compound  system  method  remark  log10 of the zero-point-corrected reverse rate per second (at 125 °C)  log10 of the zero-point-corrected reverse rate per second (at 400 °C)
Si4O5N2/Si(001) interface  Si dangling bond (backed by three Si, a model of the Pb1 centre) near the interface, 1.0 Å into the Si from interface 2, total charge 0, reaction: Si-H → bare Si + H in a nearby bond  HISS + transition-state theory with a kT/h prefactor  one path at one site in one model; the products have a lower arrangement; the same calculation in HSE06 missed its lab check  8.0  10.2
an O vacancy near the interface of amorphous Al2O3 on amorphous In3GaZn2O8  2.2 Å into the amorphous Al2O3 from interface 1, total charge +1, reaction: H in the O vacancy → the vacancy + H on a nearby anion  r2SCAN + transition-state theory with a kT/h prefactor  one path at one site in one model; an end point may not be fully relaxed; more than one step, with one saddle converged; the products have a lower arrangement; not checked against measurements  -12.9  -2.1
a Si dangling bond (backed by three O) near the interface of SiO2 on Si0.75Ge0.25(001) strained to Si  3.6 Å into the amorphous SiO2 from interface 2, total charge 0, reaction: Si-H + H2O → Si-OH + H2  HISS + transition-state theory with a kT/h prefactor  one path at one site in one model; an end point may not be fully relaxed; the products have a lower arrangement; not checked against measurements  -14.1  -2.9
near-interface N dangling bond with two Si back bonds for Si3N4 on polar-oriented GaN  3.3 Å into the amorphous Si3N4 from interface 2, the N face, (000-1), of GaN against Si3N4, total charge 0, reaction: N-H → bare N + H on a nearby anion  HISS + transition-state theory with a kT/h prefactor  one path at one site in one model; not checked against measurements  7.9  10.2